Computed values

formula  system  theory  ²⁵Mg quadrupolar coupling constant C_Q [MHz]  Voronoi atomic spin population ρ [electrons]
rock-salt magnesium oxide  Fe-on-Mg substitution, charge 0, spin 2, about C2h symmetry, nucleus: Mg with 6 O at 2.09 to 2.10 Å, 4.22 Å from the atom with the most spin, mean of 2 alike  r2SCAN on HSE06 geometries  -0.18  0.004